Simulation summary

According to MACE-MPA-0 (machine-learned potential), SrGeS$_3$ (space group Pm$\bar{3}$m) has a bulk modulus B$_0$ of 56 GPa.
According to r²SCAN, RbKS$_5$ (space group Cm) has a bulk modulus B$_0$ of 8 GPa.
According to PET-OMat-S (machine-learned potential), CsCd4Bi3 (space group P4/mmm) has a bulk modulus B$_0$ of 17 GPa.
According to PET-MAD-S 1.6 (machine-learned potential), Sr3Mg2Ag2Sb4 (space group P-3m1) has a bulk modulus B$_0$ of 41 GPa.
According to GGA-PBEsol, Ti$_3$Nb$_2$V$_2$ (space group C2/m) has a bulk modulus B$_0$ of 148 GPa.
At the SevenNet-0 (machine-learned potential) level, Na2Mo2O7 (space group P-1) shows a bulk modulus B$_0$ of 41 GPa.
At the GGA-PBEsol level, Sr$_2$AuP (space group R3m) (on the lattice of Ba2AuP) shows a bulk modulus B$_0$ of 18 GPa.
At the MACE-MPA-0 (machine-learned potential) level, FeGa$_6$Ge$_2$ (space group P$\bar{6}$2m) (on the lattice of FeAl6Ge2) shows a bulk modulus B$_0$ of 101 GPa.
According to HSE, Hf4Ru5Zn (space group P4/mmm) has a bulk modulus B$_0$ of 205 GPa.
At the SevenNet-0 (machine-learned potential) level, ScInSe$_2$ (space group R$\bar{3}$m) (on the lattice of DyInSe2) shows a bulk modulus B$_0$ of 30 GPa.
According to GGA-PBEsol, Sc$_6$TeSe$_4$ (space group C2/m) has a bulk modulus B$_0$ of 77 GPa.
At the MACE-MPA-0 (machine-learned potential) level, Cu$_2$SiS$_4$ (space group I$\bar{4}$2m) (remark: doubtful: it relaxed to a cell whose proportions differ from the given one's by over 8%) shows a bulk modulus B$_0$ of 40 GPa.
At the GGA-PBEsol level, InAlAsSb (space group Pmc2$_1$) (on the lattice of InAlPSb) shows a bulk modulus B$_0$ of 70 GPa.
According to GGA-PBEsol, Cu$_6$AlSn (space group P$\bar{6}$m2) has a bulk modulus B$_0$ of 142 GPa.
At the r²SCAN level, CaAuO2 (space group Cmmm) (on the lattice of SrAuO2) shows a bulk modulus B$_0$ of 64 GPa.
According to PET-OMat-S (machine-learned potential), Ti$_4$AuC$_2$As (space group P$\bar{6}$m2) has a bulk modulus B$_0$ of 157 GPa.
At the CHGNet 0.3.0 (machine-learned potential) level, USi3 (space group Pm-3m) shows a bulk modulus B$_0$ of 164 GPa.
At the GGA-PBEsol level, PdPbS (space group Pca2$_1$) (on the lattice of PdSnS) shows a bulk modulus B$_0$ of 132 GPa.
At the MACE-MPA-0 (machine-learned potential) level, ScTi$_5$Fe$_4$Cu$_2$ (space group I4/mmm) shows a bulk modulus B$_0$ of 139 GPa.
At the GFN1-xTB (tight binding) level, GaAl5P5As (space group P3m1) shows a bulk modulus B$_0$ of 67 GPa.
According to PET-MAD-S 1.6 (machine-learned potential), Pb$_5$MgSe$_3$S$_3$ (space group P4/mmm) has a bulk modulus B$_0$ of 49 GPa.
At the MACE-MPA-0 (machine-learned potential) level, Mg3TaAu4 (space group P4/mmm) (on the lattice of Mg3HfAu4) shows a bulk modulus B$_0$ of 74 GPa.
According to GGA-PBEsol, Zr$_4$AsP$_3$ (space group Pm$\bar{3}$m) has a bulk modulus B$_0$ of 143 GPa.
According to PET-MAD-S 1.6 (machine-learned potential), Cu$_2$GeSSe$_2$ (space group Cmc2$_1$) has a bulk modulus B$_0$ of 66 GPa.
According to HSE, Ga$_4$In$_3$N$_7$ (space group R3m) has a bulk modulus B$_0$ of 168 GPa.
At the SevenNet-l3i5+D3(BJ) (machine-learned potential) level, CsTaSb$_2$O$_8$ (space group C2/m) shows a bulk modulus B$_0$ of 20 GPa.
At the HSE12+SOC level, LiHg$_2$AlSe$_4$ (space group I$\bar{4}$) shows a bulk modulus B$_0$ of 46 GPa.
At the rVV10 level, Bi$_2$Sb$_2$Te$_3$ (space group R$\bar{3}$m) shows a bulk modulus B$_0$ of 36 GPa.
According to HSEsol, TiFeGa (space group I4mm) (on the lattice of VFeGa) has a bulk modulus B$_0$ of 264 GPa.
According to PET-MAD-S 1.6 (machine-learned potential), ScIn$_3$S$_6$ (space group R32) (R32 order with 50% unlike pairs) has a bulk modulus B$_0$ of 81 GPa.
At the HSE level, PdAgSn4 (space group P4/mmm) shows a bulk modulus B$_0$ of 71 GPa.
At the PET-OMAD-S (machine-learned potential) level, MgCdZn$_2$S$_4$ (space group I$\bar{4}$2m) shows a bulk modulus B$_0$ of 66 GPa.